Computed values

r2SCAN meta-GGA gives PdPtAu₆ (space group P4/mmm) an interband part of Im ε(ω) at a photon energy of 3 eV of 12 and an interband part of Im ε(ω) at a photon energy of 5 eV of 5.2.
r2SCAN meta-GGA gives BaAg₃Si (space group I4mm) an interband part of Im ε(ω) at a photon energy of 3 eV of 7.9 and an interband part of Im ε(ω) at a photon energy of 5 eV of 4.6.
r2SCAN meta-GGA gives Hf₂Cu₃Ga₄ (space group Cmce) an interband part of Im ε(ω) at a photon energy of 3 eV of 14 and an interband part of Im ε(ω) at a photon energy of 5 eV of 12.
r2SCAN meta-GGA predicts that Mg₂Rh₅B₂As (space group P4/mbm) has an interband part of Im ε(ω) at a photon energy of 3 eV of 15 and an interband part of Im ε(ω) at a photon energy of 5 eV of 6.8.
r2SCAN meta-GGA gives NbVIrPt (space group Pmmm) an interband part of Im ε(ω) at a photon energy of 3 eV of 26 and an interband part of Im ε(ω) at a photon energy of 5 eV of 11.
r2SCAN meta-GGA gives Ti5TaAl4 (space group P4/mmm) an interband part of Im ε(ω) at a photon energy of 0.5 eV of 39, an interband part of Im ε(ω) at a photon energy of 0.75 eV of 43, an interband part of Im ε(ω) at a photon energy of 1 eV of 41, an interband part of Im ε(ω) at a photon energy of 1.25 eV of 38, an interband part of Im ε(ω) at a photon energy of 1.5 eV of 32 and an interband part of Im ε(ω) at a photon energy of 2 eV of 23.
r2SCAN meta-GGA gives SrIrCuGa (space group R3m) an interband part of Im ε(ω) at a photon energy of 0.5 eV of 69, an interband part of Im ε(ω) at a photon energy of 0.75 eV of 16, an interband part of Im ε(ω) at a photon energy of 1 eV of 8.0, an interband part of Im ε(ω) at a photon energy of 1.25 eV of 21, an interband part of Im ε(ω) at a photon energy of 1.5 eV of 24 and an interband part of Im ε(ω) at a photon energy of 2 eV of 10.
r2SCAN meta-GGA predicts that Ag₃Al₄ (space group I4mm) has an interband part of Im ε(ω) at a photon energy of 0.5 eV of 127, an interband part of Im ε(ω) at a photon energy of 0.75 eV of 79, an interband part of Im ε(ω) at a photon energy of 1 eV of 45, an interband part of Im ε(ω) at a photon energy of 1.25 eV of 35, an interband part of Im ε(ω) at a photon energy of 1.5 eV of 34 and an interband part of Im ε(ω) at a photon energy of 2 eV of 30.
r2SCAN meta-GGA predicts that Mg₅PdAl (space group P4/mmm) has an interband part of Im ε(ω) at a photon energy of 0.5 eV of 63, an interband part of Im ε(ω) at a photon energy of 0.75 eV of 43, an interband part of Im ε(ω) at a photon energy of 1 eV of 29, an interband part of Im ε(ω) at a photon energy of 1.25 eV of 33, an interband part of Im ε(ω) at a photon energy of 1.5 eV of 38 and an interband part of Im ε(ω) at a photon energy of 2 eV of 22.
r2SCAN meta-GGA predicts that Ba2LaCu6 (space group P6/mmm) has an interband part of Im ε(ω) at a photon energy of 0.5 eV of 38, an interband part of Im ε(ω) at a photon energy of 0.75 eV of 29, an interband part of Im ε(ω) at a photon energy of 1 eV of 32, an interband part of Im ε(ω) at a photon energy of 1.25 eV of 28, an interband part of Im ε(ω) at a photon energy of 1.5 eV of 19 and an interband part of Im ε(ω) at a photon energy of 2 eV of 10.
r2SCAN meta-GGA gives Ti₂TaGe₂ (space group P4/mbm) an interband part of Im ε(ω) at a photon energy of 0.5 eV of 53, an interband part of Im ε(ω) at a photon energy of 0.75 eV of 31, an interband part of Im ε(ω) at a photon energy of 1 eV of 35, an interband part of Im ε(ω) at a photon energy of 1.25 eV of 31, an interband part of Im ε(ω) at a photon energy of 1.5 eV of 26 and an interband part of Im ε(ω) at a photon energy of 2 eV of 18.
r2SCAN meta-GGA predicts that SmCoSi₃ (space group I4mm) has an interband part of Im ε(ω) at a photon energy of 3 eV of 17 and an interband part of Im ε(ω) at a photon energy of 5 eV of 12.
r2SCAN meta-GGA gives BaMgPt₂Sn (space group I4̄m2) an interband part of Im ε(ω) at a photon energy of 3 eV of 9.2 and an interband part of Im ε(ω) at a photon energy of 5 eV of 4.5.
r2SCAN meta-GGA predicts that Sc4Ni3 (space group C2/m) has an interband part of Im ε(ω) at a photon energy of 3 eV of 13 and an interband part of Im ε(ω) at a photon energy of 5 eV of 6.4.
r2SCAN meta-GGA gives Ta₄Nb₃Ru (space group P4/mmm) an interband part of Im ε(ω) at a photon energy of 0.5 eV of 102, an interband part of Im ε(ω) at a photon energy of 0.75 eV of 43, an interband part of Im ε(ω) at a photon energy of 1 eV of 35, an interband part of Im ε(ω) at a photon energy of 1.25 eV of 34, an interband part of Im ε(ω) at a photon energy of 1.5 eV of 30 and an interband part of Im ε(ω) at a photon energy of 2 eV of 21.
r²SCAN+U gives YCu₃V₄O₁₂ (space group C2/m) an interband part of Im ε(ω) at a photon energy of 3 eV of 3.3 and an interband part of Im ε(ω) at a photon energy of 5 eV of 5.4.
r²SCAN+rVV10 predicts that TaSe (space group R3̄m) has an interband part of Im ε(ω) at a photon energy of 3 eV of 14 and an interband part of Im ε(ω) at a photon energy of 5 eV of 11.
r2SCAN meta-GGA predicts that Ti₃Ni₂Cu₃ (space group P6̄2m) has an interband part of Im ε(ω) at a photon energy of 3 eV of 18 and an interband part of Im ε(ω) at a photon energy of 5 eV of 8.8.
r2SCAN meta-GGA predicts that CaLa₃In₄ (space group P4/mmm) has an interband part of Im ε(ω) at a photon energy of 3 eV of 10 and an interband part of Im ε(ω) at a photon energy of 5 eV of 5.0.
r²SCAN+rVV10 gives Sn₅Te₇ (space group P3̄m1) an interband part of Im ε(ω) at a photon energy of 0.5 eV of 50, an interband part of Im ε(ω) at a photon energy of 0.75 eV of 19, an interband part of Im ε(ω) at a photon energy of 1 eV of 11, an interband part of Im ε(ω) at a photon energy of 1.25 eV of 11, an interband part of Im ε(ω) at a photon energy of 1.5 eV of 14 and an interband part of Im ε(ω) at a photon energy of 2 eV of 14.
r2SCAN meta-GGA gives Sr2Cu6Al3 (space group R-3c) an interband part of Im ε(ω) at a photon energy of 3 eV of 10 and an interband part of Im ε(ω) at a photon energy of 5 eV of 4.4.
r2SCAN meta-GGA gives Co₂RuIr (space group I4̄m2) an interband part of Im ε(ω) at a photon energy of 3 eV of 21 and an interband part of Im ε(ω) at a photon energy of 5 eV of 6.9.
r2SCAN meta-GGA predicts that HfZr₃Ru₄ (space group R3̄m) has an interband part of Im ε(ω) at a photon energy of 3 eV of 19 and an interband part of Im ε(ω) at a photon energy of 5 eV of 14.
r2SCAN meta-GGA predicts that BaCa₂Si₂ (space group P2₁/m) has an interband part of Im ε(ω) at a photon energy of 3 eV of 15 and an interband part of Im ε(ω) at a photon energy of 5 eV of 4.4.